r2SCAN+D3(BJ) run on Hf2WS2Se4 (P3m1) finished: crystallographic density Dx = 7.384 g/cm3, mean distance to the closest neighbouring atom = 2.586 Å, lattice parameter a = 3.478 Å, length of lattice vector c = 19.77 Å, average Hf-site bond length (6 nearest neighbors) = 2.634 Å
r2SCAN meta-GGA run on V3WTi2C6 (P-3m1) finished: crystallographic density Dx = 7.311 g/cm3, mean distance to the closest neighbouring atom = 2.106 Å, lattice parameter a = 2.996 Å, length of lattice vector c = 14.74 Å, average V-site bond length (6 nearest neighbors) = 2.095 Å
GGA-PBEsol run on Pb4STe3 (R3m, rhombohedral) finished: crystallographic density Dx = 7.977 g/cm3, mean distance to the closest neighbouring atom = 2.972 Å, lattice parameter a = 8.978 Å, length of lattice vector c = 11.13 Å, d_avg (Pb site to first-shell neighbours) = 3.051 Å
GGA-PBEsol run on PbZnLa (P63mc, hexagonal) finished: crystallographic density Dx = 8.873 g/cm3, mean distance to the closest neighbouring atom = 2.955 Å, lattice parameter a = 4.762 Å, length of lattice vector c = 7.842 Å, average Pb-site bond length (3 nearest neighbors) = 2.749 Å
r2SCAN meta-GGA run on AlWO4 (Imm2, orthorhombic) finished: crystallographic density Dx = 7.529 g/cm3, mean distance to the closest neighbouring atom = 1.886 Å, lattice parameter a = 6.371 Å, b-axis lattice constant = 6.562 Å, length of lattice vector c = 11.60 Å [lab value: AlWO4 (C2/m): density = 7.69 g/cm³ (single crystal)]
GGA-PBEsol run on Ni6AgCu (C2/m) finished: crystallographic density Dx = 9.649 g/cm3, mean distance to the closest neighbouring atom = 2.449 Å, lattice parameter a = 7.943 Å, b-axis lattice constant = 3.548 Å, length of lattice vector c = 7.140 Å, β (conventional cell) = 116.4 degrees
HSE06 hybrid DFT run on MoAg2LiO3F3 (R3, rhombohedral) finished: crystallographic density Dx = 5.189 g/cm3, mean distance to the closest neighbouring atom = 1.977 Å, lattice parameter a = 5.381 Å, length of lattice vector c = 16.22 Å, average Ag-site bond length (6 nearest neighbors) = 2.485 Å
r2SCAN meta-GGA run on SrPtAl (P213) finished: crystallographic density Dx = 6.794 g/cm3, mean distance to the closest neighbouring atom = 2.662 Å, lattice parameter a = 6.715 Å, average Al-site bond length (3 nearest neighbors) = 2.436 Å
r2SCAN meta-GGA run on YCo (P63/mmc) finished: crystallographic density Dx = 5.901 g/cm3, mean distance to the closest neighbouring atom = 2.578 Å, lattice parameter a = 4.604 Å, length of lattice vector c = 4.532 Å, average Co-site bond length (2 nearest neighbors) = 2.266 Å
r2SCAN+D3(BJ) run on Zr4S4Se3Te (P3m1, trigonal) finished: crystallographic density Dx = 4.806 g/cm3, mean distance to the closest neighbouring atom = 2.632 Å, lattice parameter a = 3.745 Å, length of lattice vector c = 24.40 Å, average Zr-site bond length (6 nearest neighbors) = 2.653 Å
HSE06 hybrid DFT run on ZnPb4S2Se3 (R-3m, rhombohedral) finished: crystallographic density Dx = 7.639 g/cm3, mean distance to the closest neighbouring atom = 2.917 Å, lattice parameter a = 4.178 Å, length of lattice vector c = 51.56 Å, average Zn-site bond length (6 nearest neighbors) = 2.772 Å
r2SCAN meta-GGA run on InAs (Pa-3, cubic) (remark: doubtful: two programs disagree under PBEsol) finished: crystallographic density Dx = 6.035 g/cm3 [lab value: InAs (F-43m): density = 5.66 g/cm³ (300 K)]
r2SCAN meta-GGA run on RhPt5Ag4 (P4/mmm) finished: crystallographic density Dx = 15.82 g/cm3, mean distance to the closest neighbouring atom = 2.748 Å, lattice parameter a = 2.765 Å, length of lattice vector c = 20.73 Å, average Ag-site bond length (12 nearest neighbors) = 2.845 Å
HSE06 hybrid DFT run on SnPb3SeTe2S (C2, monoclinic) finished: crystallographic density Dx = 7.336 g/cm3, mean distance to the closest neighbouring atom = 2.945 Å, lattice parameter a = 8.804 Å, b-axis lattice constant = 18.15 Å, length of lattice vector c = 7.659 Å, β (conventional cell) = 125.1 degrees
rev-vdW-DF2 run on V2CdS6 (C2/m, monoclinic) finished: crystallographic density Dx = 3.984 g/cm3, mean distance to the closest neighbouring atom = 2.344 Å, lattice parameter a = 12.48 Å, b-axis lattice constant = 3.277 Å, length of lattice vector c = 8.409 Å, β (conventional cell) = 99.75 degrees
r2SCAN meta-GGA run on ScMg2N (R-3m, rhombohedral) finished: crystallographic density Dx = 2.541 g/cm3, mean distance to the closest neighbouring atom = 2.394 Å, lattice parameter a = 3.206 Å, length of lattice vector c = 23.69 Å, average Sc-site bond length (12 nearest neighbors) = 3.327 Å
r2SCAN meta-GGA run on SrPd2O6 (P-31m) finished: crystallographic density Dx = 5.273 g/cm3, mean distance to the closest neighbouring atom = 2.022 Å, lattice parameter a = 5.175 Å, length of lattice vector c = 5.385 Å, average Pd-site bond length (6 nearest neighbors) = 1.961 Å
r2SCAN+D3(BJ) run on C15H10Se2 (P-1) finished: crystallographic density Dx = 1.958 g/cm3, mean distance to the closest neighbouring atom = 1.213 Å, lattice parameter a = 4.222 Å, b-axis lattice constant = 9.422 Å, length of lattice vector c = 14.95 Å, d_avg (Se site to first-shell neighbours) = 1.634 Å
r2SCAN meta-GGA run on ZrHgCuAgS4 (I-4, tetragonal) finished: crystallographic density Dx = 5.355 g/cm3, mean distance to the closest neighbouring atom = 2.381 Å, lattice parameter a = 5.753 Å, length of lattice vector c = 11.09 Å, average Zr-site bond length (4 nearest neighbors) = 2.434 Å
GGA-PBEsol run on Sb3Te2S2 (C2/m, monoclinic) finished: crystallographic density Dx = 5.814 g/cm3, mean distance to the closest neighbouring atom = 2.758 Å, lattice parameter a = 15.45 Å, β (conventional cell) = 99.87 degrees, d_avg (Sb site to first-shell neighbours) = 2.724 Å
GGA-PBEsol run on SrNa2Se2 (P-3m1, trigonal) finished: crystallographic density Dx = 3.552 g/cm3, mean distance to the closest neighbouring atom = 2.915 Å, lattice parameter a = 4.591 Å, length of lattice vector c = 7.467 Å, average Na-site bond length (4 nearest neighbors) = 2.888 Å
r2SCAN+D3(BJ) run on HgF (P63mc, hexagonal) finished: crystallographic density Dx = 10.64 g/cm3, mean distance to the closest neighbouring atom = 2.417 Å, lattice parameter a = 3.108 Å, length of lattice vector c = 8.193 Å, minimum distance from Hg to any other atom = 2.417 Å [lab value: HgF (I4/mmm): density = 8.73 g/cm³ (given as specific gravity)]
HSE06+D3 run on C4H12Br4FeN (F-43m, cubic) finished: crystallographic density Dx = 2.193 g/cm3, mean distance to the closest neighbouring atom = 1.391 Å, lattice parameter a = 11.08 Å, average N-site bond length (4 nearest neighbors) = 1.489 Å
r2SCAN meta-GGA run on WSi7C8 (P3m1) finished: crystallographic density Dx = 4.642 g/cm3, mean distance to the closest neighbouring atom = 1.894 Å, lattice parameter a = 3.086 Å, length of lattice vector c = 20.67 Å, average W-site bond length (4 nearest neighbors) = 2.045 Å